DFT (LDA) predicts that WMo2 intermetallic (space group No. 69) has a near-Fermi-level density of states (DOS, window half-width ≈ 0.2 eV) of 0.580 states/eV per atom and an average Fermi velocity of 7.391 10⁵ m/s.
RPBE predicts that the (10-10) surface of PdTe2 (space group P-3m1) (17.7 Å film) has a near-Fermi-level density of states (DOS, window half-width ≈ 0.2 eV) of 0.426 states/eV per atom.